DFT results

Within DFT-LDA, Zr2CO (space group #166) (+1% [0001] uniaxial strain, lateral dimensions fixed) is found to have a density of states within about 0.2 eV of the Fermi energy of 0.303 states/eV per atom and a mean Fermi speed of 6.430 10⁵ m/s. KSe8 (space group I4/mmm) was studied in DFT (PBEsol), where its density of states within about 0.2 eV of the Fermi energy equals 0.482 states/eV per atom. Within SCAN, MnTaGaC (space group #164) is found to have a density of states within about 0.2 eV of the Fermi energy of 0.340 states/eV per atom, a spin polarisation in the vicinity of the Fermi level of -38.07 % and a max. atomic spin moment ms of 2.598 Bohr magnetons. Within vdW-DF3-opt1, Rh (space group R-3m) is found to have a density of states within about 0.2 eV of the Fermi energy of 1.527 states/eV per atom and a mean Fermi speed of 4.011 10⁵ m/s. V4C2PS (space group P-6m2) was studied in r2SCAN+SOC, where its density of states within about 0.2 eV of the Fermi energy equals 0.544 states/eV per atom. Within hybrid DFT (HSE06), BaPdZnIn (space group R3m) is found to have a density of states within about 0.2 eV of the Fermi energy of 0.467 states/eV per atom and a mean Fermi speed of 5.554 10⁵ m/s. Within rVV10, Rh4Ni (space group Immm) is found to have a density of states within about 0.2 eV of the Fermi energy of 1.540 states/eV per atom. Within MS-PBEl, AgCoB (space group P4/nmm) (on the lattice of MgCoB) is found to have a density of states within about 0.2 eV of the Fermi energy of 0.446 states/eV per atom. WPd3 (space group I4/mmm) (on the lattice of NbPd3) was studied in LDA (VWN), where its density of states within about 0.2 eV of the Fermi energy equals 0.715 states/eV per atom and its mean Fermi speed equals 3.671 10⁵ m/s. BaWAs3 (space group #12) (at a pressure of 4.5 GPa) was studied in DFT (r2SCAN), where its density of states within about 0.2 eV of the Fermi energy equals 0.309 states/eV per atom. CoAl2 (space group Cmcm) was studied in DFT-LDA, where its density of states within about 0.2 eV of the Fermi energy equals 0.463 states/eV per atom. Zn3In (space group #139) was studied in WC, where its density of states within about 0.2 eV of the Fermi energy equals 0.303 states/eV per atom. Ba2Cu2In (space group #71) was studied in rev-vdW-DF2, where its density of states within about 0.2 eV of the Fermi energy equals 0.681 states/eV per atom. Within DFT (PBEsol), alpha-titanium (space group #194) (biaxially strained by +2.4% in the (10-10) plane, cell otherwise fixed) is found to have a density of states within about 0.2 eV of the Fermi energy of 1.199 states/eV per atom, a mean Fermi speed of 2.589 10⁵ m/s, an energy relative to the unstrained structure of 16.17 meV per atom and a ⟨σ∥⟩ (tension positive) of 6.012 GPa. YZn2Si2 (space group C2/m) (on the lattice of YAl2Si2) was studied in DFT (PBEsol), where its density of states within about 0.2 eV of the Fermi energy equals 0.308 states/eV per atom, its direction-averaged Drude plasma frequency equals 5.731 eV and its directionally averaged resistivity–mean free path product equals 12.79 10⁻¹⁶ Ω m². HfNi2Cu (space group #123) was studied in DFT (PBEsol), where its density of states within about 0.2 eV of the Fermi energy equals 0.308 states/eV per atom, its mean Fermi speed equals 5.489 10⁵ m/s, its Voigt–Reuss–Hill shear modulus equals 78.48 GPa, its VRH Young's modulus equals 205.3 GPa, its c11 equals 247.2 GPa and its c12 equals 163.1 GPa. YScPd2 (space group #225) was studied in DFT (PBEsol), where its density of states within about 0.2 eV of the Fermi energy equals 0.668 states/eV per atom, its mean Fermi speed equals 5.984 10⁵ m/s, its Voigt–Reuss–Hill shear modulus equals 30.26 GPa, its VRH Young's modulus equals 83.15 GPa, its c11 equals 154.3 GPa and its c12 equals 87.53 GPa. WAlO4 (space group #65) (under biaxial strain of -2% in the (001) plane) was studied in DFT (PBEsol), where its density of states within about 0.2 eV of the Fermi energy equals 0.212 states/eV per atom, its energy relative to the unstrained structure equals 12.86 meV per atom and its ⟨σ∥⟩ (tension positive) equals -10.62 GPa. Within DFT (r2SCAN), scandium phosphide (space group #194) is found to have a density of states within about 0.2 eV of the Fermi energy of 0.117 states/eV per atom. SrIn4Bi2 (space group #12) was studied in HSEsol+SOC, where its density of states within about 0.2 eV of the Fermi energy equals 0.449 states/eV per atom. Within rVV10, SnMoS4 (space group #8) (lattice parameters set to SnMoSe4 values) is found to have a density of states within about 0.2 eV of the Fermi energy of 0.453 states/eV per atom. InP3Sb4 (space group Cm) (on the lattice of InB3Sb4) was studied in HISS, where its density of states within about 0.2 eV of the Fermi energy equals 0.348 states/eV per atom. Sr2Sc (space group I4/mmm) was studied in OFR2 (remark: doubtful), where its density of states within about 0.2 eV of the Fermi energy equals 1.713 states/eV per atom. ScHfAg4 (space group #123) was studied in DFT (r2SCAN), where its density of states within about 0.2 eV of the Fermi energy equals 0.423 states/eV per atom, its direction-averaged Drude plasma frequency equals 3.201 eV, its in-plane Drude plasma frequency equals 3.718 eV, its directionally averaged resistivity–mean free path product equals 20.52 10⁻¹⁶ Ω m² and its in-plane ρλ product equals 14.81 10⁻¹⁶ Ω m².